Calculated properties

Task: estimate the r2SCAN result for Cu3Ni9Ta4 in Pmm2.
Answer: electronic density of states at the Fermi level N(EF) 0.45 per eV per atom

Q: What does r2SCAN give for Sc4SiN3 in P6_3/mmc?
A: The electronic density of states at the Fermi level N(EF) is 0.14 per eV per atom.